According to r²SCAN+rVV10, wurtzite-derived magnesium germanium nitride(110) surface (remark: may be polar) has a surface formation energy of 2.28 J/m^2.

At the PBEsol level, tetragonal Ta2CrB2 in No. 127 shows a magnetization M of 0.00 μB per atom.

According to PBEsol+DMFT at 600 K, tetragonal Cs2V4O9 in No. 122 has a relative spectral weight of the magnetic ions at the poorer edge of that gap of 81 %.

At the r2SCAN level, monoclinic Ba2CoNi4Ge4 in No. 12 (remark: the magnetic order is undecided) shows a highest magnetic moment on any atom of 1.69 Bohr magnetons, a magnetization of 0.09 T, a spin polarization ratio at the Fermi energy (absolute value) of 9 % and an energy of the lowest non-ferromagnetic order relative to the ferromagnetic state of -2 meV per magnetic atom.

According to r2SCAN, MgSO4 in Cmcm has a formation enthalpy of -2.12 eV atom⁻¹. In experiments on it, the formation enthalpy is -1284.9 kJ/mol (298 K).

At the diffusion Monte Carlo on cohesion (with LDA's fixed nodes, against r²SCAN) level, orthorhombic Al2SiO4F2 in No. 62 shows a DMC correction to the cohesive energy of 0.00 eV atom⁻¹.

According to r2SCAN, monoclinic Ti3MoB4 in No. 6 has a formation enthalpy of -0.88 eV atom⁻¹.

According to r2SCAN, Mn2NiPtSb2 in R3m has a magnetization M of 1.37 μB per atom.